Computed values

formula; space group; system; theory; result
Mg3Y3PdGa2; P31m; neutral Mg-on-Ga antisite, 27-atom cell; DFT-PBEsol; average DOS within approximately ±0.4 eV of the Fermi level 0.758 states/eV per atom
CaCuGa2Sn; C2, #5; -; DFT-r2SCAN; average DOS within approximately ±0.4 eV of the Fermi level 0.208 states/eV per atom
Ag2In3Sn3; C222, #21; -; AM05; average DOS within approximately ±0.4 eV of the Fermi level 0.394 states/eV per atom
NaIrPb2O6; R3, #146; neutral Pb-on-Na antisite defect (Pb_Na), 40-atom cell; rMS-RPBEl; average DOS within approximately ±0.4 eV of the Fermi level 0.363 states/eV per atom
Ru2NiCu; P2/m, #10; -; DFT-HSE06; average DOS within approximately ±0.4 eV of the Fermi level 0.846 states/eV per atom
SnTe2; C2/m, #12; -; DFT (LDA); average DOS within approximately ±0.4 eV of the Fermi level 0.518 states/eV per atom
WMo2VTe8; Pmm2, #25; Cl replacing Te (Cl_Te) (site 3 of 4), 1 in 16; BEEF-vdW; "average DOS within approximately ±0.4 eV of the Fermi level 0.366 states/eV per atom; net magnetic moment of the simulation cell (spin only) 0.004 μB; largest atomic spin magnetic moment 0.005 μB"
CrPd6Sn; P4/mmm, #123; neutral vacant Sn site (Vac_Sn), 32-atom cell; BLYP; "average DOS within approximately ±0.4 eV of the Fermi level 1.053 states/eV per atom; degree of spin polarisation around E_F 37.10 %; net magnetic moment of the simulation cell (spin only) 11.44 μB; largest atomic spin magnetic moment 3.006 μB"
UPtAl; P-62m, #189; neutral vacant Pt site (Vac_Pt) (next to 3 Al and 6 U), 27-atom cell; DFT-r2SCAN; "average DOS within approximately ±0.4 eV of the Fermi level 0.964 states/eV per atom; degree of spin polarisation around E_F 29.59 %; net magnetic moment of the simulation cell (spin only) 15.83 μB; largest atomic spin magnetic moment 1.991 μB"
Co8Mn3AlGa4; Pm-3m, #221; -; DFT-r2SCAN; "average DOS within approximately ±0.4 eV of the Fermi level 0.755 states/eV per atom; degree of spin polarisation around E_F 5.24 %; largest atomic spin magnetic moment 3.214 μB; energy of mixing ΔE_mix (reference states: Co2MnGa and Co2AlGa, both in space group Fm-3m) 8.150 meV atom⁻¹"
Pd5Al3; Pbam, #55; Cd replacing Pd (Cd_Pd) (next to 6 Al and 7 Pd), 10% Cd; DFT-HSE06; average DOS within approximately ±0.4 eV of the Fermi level 0.280 states/eV per atom
Nb6Al7; R-3m, #166; -; DFT-HSE06; average DOS within approximately ±0.4 eV of the Fermi level 0.482 states/eV per atom
La3PdIn11; P4/mmm, #123; -; DFT-r2SCAN; average DOS within approximately ±0.4 eV of the Fermi level 0.454 states/eV per atom
A15 Nb3Ir; -; Ga replacing Ir (Ga_Ir), 12.5% Ga; DFT-r2SCAN; average DOS within approximately ±0.4 eV of the Fermi level 0.716 states/eV per atom
Hf5Nb3CN7; Pm, #6; neutral vacant Nb site (Vac_Nb) (site 3 of 3), 32-atom cell; HSEsol; average DOS within approximately ±0.4 eV of the Fermi level 0.229 states/eV per atom
LaYOs4; F-43m, #216; Zr replacing Y (Zr_Y), 1 in 4; r²SCAN+D3(BJ)-ATM+SOC; average DOS within approximately ±0.4 eV of the Fermi level 0.958 states/eV per atom